Calculated properties

MgHfNiZn [F-43m]
functional: LDA
remark: without LO-TO splitting
highest optical phonon frequency at Γ: 291 cm^-1

Heusler FeCo2Ge, ε = +2.4% along [110], all other strain components zero
functional: HSE
remark: without LO-TO splitting
highest optical phonon frequency at Γ: 247 cm^-1

NaRbKSb [F-43m]
functional: GGA-PBEsol
remark: without LO-TO splitting
highest optical phonon frequency at Γ: 118 cm^-1

rhombohedral alite (Ca3SiO5), -0.5% strain applied along the [0001] axis
functional: GGA-PBEsol
remark: without LO-TO splitting
highest optical phonon frequency at Γ: 949 cm^-1

MgAlPSe [R3m]
functional: PET-OMat-S (machine-learned potential)
remark: without LO-TO splitting
highest optical phonon frequency at Γ: 395 cm^-1

two-layer pseudowollastonite (CaSiO3) [C2/c], +2% biaxial strain in the (001) plane, other dimensions held
functional: r²SCAN
remark: without LO-TO splitting
highest optical phonon frequency at Γ: 1151 cm^-1

Cd3SSeTe [Imm2]
functional: r²SCAN
remark: without LO-TO splitting
highest optical phonon frequency at Γ: 243 cm^-1

LuWN3 [P21/m]
functional: r²SCAN
remark: without LO-TO splitting
highest optical phonon frequency at Γ: 964 cm^-1

Be3Hg2ZnSe6 [P3m1]
functional: SevenNet-l3i5+D3(BJ) (machine-learned potential)
remark: without LO-TO splitting
highest optical phonon frequency at Γ: 565 cm^-1

NiGe2 [Pnnm]
functional: GGA-PBEsol
remark: without LO-TO splitting
highest optical phonon frequency at Γ: 278 cm^-1

LaScGa2 [P4/mmm]
functional: HISS
remark: without LO-TO splitting
highest optical phonon frequency at Γ: 209 cm^-1

La3SnO [Pm-3m]
functional: HSE
remark: without LO-TO splitting
highest optical phonon frequency at Γ: 352 cm^-1